Calculated properties

Calculations on Al2GaTi3 [P2/m] with DFT (PBE) yield a shortest interatomic contact of 2.785 angstrom.
Calculations on WHf [Cmmm] with DFT (PBEsol) yield a near-Fermi-level density of states (DOS, window half-width ≈ 0.2 eV) of 1.188 states/eV per atom and a mean Fermi velocity ⟨vF⟩ of 4.984 10⁵ m/s.